Calculated properties

Calculations on NbK$_3$Se$_2$Te$_2$ (110) (Fmm2) (20.2-Å-thick slab) with DFT (r2SCAN) yield an electron affinity (EA) of 3.77 eV.
Calculations on PoGa$_2$Se$_4$ (101) (I4/m) (9.7-Å-thick slab) with revTPSS yield an electron affinity (EA) of 4.17 eV.
Calculations on Cd on the Ga site in GaRh$_3$Y$_2$Ge$_4$ (P$\bar{4}$m2) (1-in-4 replacement) with DFT (r2SCAN) yield a cell length a of 4.174 Å, a c lattice constant of 10.32 Å, a mean dopant–neighbour distance over the 4 closest atoms of 2.650 Å and a change in cell volume per atom of 0.817 %.
Calculations on a 2D sheet of In$_2$Te$_3$ (P1) (thickness of 2 layers) with rVV10 (remark: doubtful) yield a VBM depth below vacuum of 5.34 eV.
With rVV10, we obtain for Ti$_2$Hf$_3$S$_2$Se$_8$ (P3m1) an electronic density of states near the Fermi level (within about 0.4 eV) of 0.269 states/eV per atom.
With vdW-DF-C09, we obtain for InPt$_2$Ti$_2$ (100) (P4/mbm) (11.0-Å-thick slab) a workfunction of 3.94 eV.
With hybrid DFT (HSE06), we obtain for a neutral O vacancy defect (3-fold site) in FeSrO$_2$Cl (C2/m) (30-site supercell) (remark: not the ground state) a calculated E$_{gap}$ (HOMO-LUMO) of 0.885 eV, a total spin moment m$_s$ of the cell of 28 μB and a maximum site-projected spin moment of 4.037 μB.
Calculations on Np$_4$O$_4$IBr$_3$ (I4mm) with SevenNet-l3i5 (machine-learned potential) (remark: doubtful: it includes the strain energy of another functional's geometry) yield an energy of mixing ΔE$_{mix}$ (reference states: NpOI and NpOBr, both in space group P4/nmm) of 0.495 meV/atom.